Ti on Ga's site with added H near the interface of amorphous Al2O3 on β-Ga2O3(-201), 2.3 Å into β-Ga$_2$O$_3$ from interface 1 by TASK (remark: one site in one model; shallow levels aren't counted; its depth differs with its charge) → stable defect charge with Fermi energy at the valence band top of β-Ga$_2$O$_3$ 2 e, stable charge state at E$_F$ = CBM of β-Ga$_2$O$_3$ -1 e